{"formula": "YCaNaF6", "sg": "P3", "case": "neutral point defect V(F) (next to 2 Ca, 8 F, 1 Na and 1 Y), 27 atoms per supercell, pure elements as reference", "xc": "HSE", "ΔEf [eV]": 6.80}
{"formula": "TiWTa2C4", "sg": "Cmmm", "case": "neutral point defect V(C) (next to 2 Ta, 2 Ti and 2 W), 32 atoms per supercell, pure elements as reference", "xc": "HSE", "remark": "doubtful: it includes the strain energy of another functional's geometry", "ΔEf [eV]": -0.15}
{"formula": "Zn2AuPt3", "sg": "P4/mmm", "case": "neutral point defect V(Pt) (next to 4 Pt and 8 Zn), 24 atoms per supercell, pure elements as reference", "xc": "r2SCAN+rVV10", "ΔEf [eV]": 1.31}
{"formula": "Ga2Zn2Pt2Mg", "sg": "R-3m", "case": "neutral point defect Mg(Ga), 28 atoms per supercell, pure elements as reference", "xc": "GGA-PBEsol", "ΔEf [eV]": -0.10}
{"formula": "RhBi4", "sg": "C2/m", "case": "neutral Bi vacancy, 30-atom cell, Rh-rich", "xc": "vdW-DF-cx", "remark": "doubtful: it includes the strain energy of another functional's geometry", "ΔEf [eV]": 1.08}
{"formula": "PdIrSi", "sg": "F-43m", "case": "neutral point defect Ir(Si), 48 atoms per supercell, pure elements as reference", "xc": "r²SCAN", "ΔEf [eV]": 4.48}
{"formula": "ZnCa3O4", "sg": "Pmn2_1", "case": "neutral point defect V(O) (site 2 of 3), 32 atoms per supercell, pure elements as reference", "xc": "HSE", "ΔEf [eV]": 5.29}
{"formula": "In6Ag3Sr2", "sg": "P31m", "case": "neutral point defect V(In) (10-fold site), 33 atoms per supercell, pure elements as reference", "xc": "MACE-MPA-0 (machine-learned potential)", "ΔEf [eV]": 0.82}